DFT results

According to GGA-PBEsol, a neutral Li interstitial in CdMg4SeTe4 (R-3m) (30-atom cell, from the pure elements) has a formation energy of -0.82 eV.
At the MACE-MPA-0 (machine-learned potential) level, fluorite-type PtAl2 (Fm-3m) shows a max. Γ phonon freq. (computed cell) of 295.8 cm^-1.